First-principles data

According to r²SCAN+rVV10, CsAuSe3 (C2/c, No. 15) has a shear elastic modulus of 7.9 GPa, a modulus of elasticity in tension of 20.7 GPa, a ν of 0.32, a calculated density of 6.07 g/cc, a bulk modulus of 18.3 GPa and a universal anisotropy index A^U of 4.5. At the r2SCAN level, Nb3Al3C (Fd-3m, No. 227) shows an average Nb Bader charge of 0.86 e, an average Al Bader charge of -0.25 e and an average C Bader charge of -1.85 e. According to r2SCAN, Ti3BiTe (P2_1/m, No. 11) has a volume per atom of 22 A^3/atom. According to r2SCAN, SrAg2As2 (P4/nmm, No. 129) has a volume-normalized absorption cross section of a small nanosphere in water (400–700 nm) of 18 μm²/μm³ and a volume-normalized absorption cross section of a small nanosphere in water (700–1350 nm) of 9.5 μm²/μm³. According to r2SCAN, HfZr2Ni9 (P4/mmm, No. 123) has a shear elastic modulus of 79.3 GPa, a modulus of elasticity in tension of 209 GPa, a ν of 0.32, a calculated density of 9.64 g/cc, a bulk modulus of 190 GPa and a universal anisotropy index A^U of 0.09. At the r²SCAN+U level, CsUO3 (Pm-3m, No. 221) shows an avg. Bader vol. (Cs) of 27.4 Å³, an avg. Bader vol. (U) of 15.5 Å³ and an avg. Bader vol. (O) of 13.9 Å³. According to HSE06, K5AuO2Te (P4/mmm, No. 123) has a calculated Eg of 2.4 eV. At the r2SCAN level, Mg7TiH16 (Fm-3m, No. 225) shows a principal component of the electric field gradient at the titanium site of 0.33 ×10²¹ V/m², a Ti quadrupolar asymmetry parameter ηQ of 0.00, a magnitude of CQ(Ti) of 1.99 MHz and a maximum titanium nuclear quadrupole resonance (NQR) frequency of 0.427 MHz. At the r2SCAN level, Y3RhAu2In3 (P-62m, No. 189) shows an interband ε2 at 3 eV of 16 and an interband ε2 at 5 eV of 7.1. According to r2SCAN, Rb3CdZn2F9 (P-3m1) has an occupation n_2p per F atom of 5.8 and a mean energy of the filled fluorine 2p states measured from the valence band edge of -2.33 eV. At the r²SCAN+U level, Y2CuGe2O8 (Cm, No. 8) shows an occupation n_4p per Ge atom of 0.9, a mean energy of the filled germanium 4p states measured from the valence band edge of -4.42 eV, an occupation n_2p per O atom of 5.0 and a mean energy of the filled oxygen 2p states measured from the valence band edge of -2.67 eV. According to HSE06, Co3(PO4)4 (P2_1/c, No. 14) has a calculated minimum direct band gap of 0.90 eV. According to r2SCAN, Sc2Ga3Al3 (Pmmm, No. 47) has a bare Drude plasma energy of 5.89 eV, a minimum unscreened plasma energy over polarizations of 5.71 eV, a first (lowest) plasmon energy of 15.09 eV, a solar absorptivity of the opaque material of 38 %, a daylight transmittance of a 10 nm film of 9 % and a hyperbolic spectral bandwidth Δ(ħω) of 0.00 eV. At the r2SCAN level, Rb4IO5 (I4, No. 79) shows a calculated minimum direct band gap of 1.06 eV and a calculated electronic band gap Eg with SOC included of 0.92 eV. At the r²SCAN+rVV10 level, ZnBeTe2 (Pmn21) shows a me* of 0.48 m_0. According to r2SCAN, Sr2Pd5As2 (P4/mmm, No. 123) has a DOS at the Fermi level of 0.40 per eV per atom.